First-principles data

PbTiO3 [R-3] by HSE06+D3 (remark: with a line 92% as strong at 280 cm⁻¹) => frequency ω of the mode with the highest IR intensity at the HSE06 level 391 cm^-1
Sb4S3 [Pnma] by HSE06+D3 (remark: with a line 95% as strong at 280 cm⁻¹) => frequency ω of the mode with the highest IR intensity at the HSE06 level 336 cm^-1
tetragonal BaCu2O2 [#141] by HSE06 (remark: with a line 93% as strong at 557 cm⁻¹) => frequency ω of the mode with the highest IR intensity at the HSE06 level 607 cm^-1
triclinic CuV(PO4)2 [#2] by HSE06 (remark: with a line 86% as strong at 904 cm⁻¹) => frequency ω of the mode with the highest IR intensity at the HSE06 level 952 cm^-1
InGaSeS2 [Cmc21] by HSE06+D3 (remark: relaxed again to a b axis 10% shorter than its try's, with a line 92% as strong at 239 cm⁻¹) => frequency ω of the mode with the highest IR intensity at the HSE06 level 396 cm^-1
cubic NaLuCu6O8 [#200] by HSE06 (remark: with a line 95% as strong at 395 cm⁻¹) => frequency ω of the mode with the highest IR intensity at the HSE06 level 525 cm^-1
CuCdVO4 [Cmcm] by HSE06 (remark: with a line 100% as strong at 816 cm⁻¹) => frequency ω of the mode with the highest IR intensity at the HSE06 level 721 cm^-1
monoclinic Sr2Mn3O8 [#12] by HSE06 (remark: with a line 99% as strong at 389 cm⁻¹) => frequency ω of the mode with the highest IR intensity at the HSE06 level 403 cm^-1
monoclinic Ca3PbTi4O12 [#6] by HSE06 (remark: with a line 91% as strong at 194 cm⁻¹) => frequency ω of the mode with the highest IR intensity at the HSE06 level 94 cm^-1
rhombohedral ZrSnO3 [#148] by HSE06+D3 (remark: with a line 81% as strong at 260 cm⁻¹) => frequency ω of the mode with the highest IR intensity at the HSE06 level 410 cm^-1
tetragonal Mg2CdZnS4 [#121] by HSE06 (remark: with a line 94% as strong at 264 cm⁻¹) => frequency ω of the mode with the highest IR intensity at the HSE06 level 341 cm^-1
trigonal CdSe [#154] by HSE06+D3 (remark: with a line 84% as strong at 140 cm⁻¹) => frequency ω of the mode with the highest IR intensity at the HSE06 level 158 cm^-1
orthorhombic MgAlCrS4 [#62] by HSE06 (remark: with a line 88% as strong at 455 cm⁻¹) => frequency ω of the mode with the highest IR intensity at the HSE06 level 489 cm^-1
BiScO3 [R3c] by HSE06 (remark: with a line 98% as strong at 285 cm⁻¹) => frequency ω of the mode with the highest IR intensity at the HSE06 level 343 cm^-1
orthorhombic TmCoO3 [#62] by HSE06 (remark: with a line 94% as strong at 551 cm⁻¹) => frequency ω of the mode with the highest IR intensity at the HSE06 level 598 cm^-1
orthorhombic LiCaCl3 [#36] by HSE06+D3 (remark: with a line 94% as strong at 378 cm⁻¹) => frequency ω of the mode with the highest IR intensity at the HSE06 level 241 cm^-1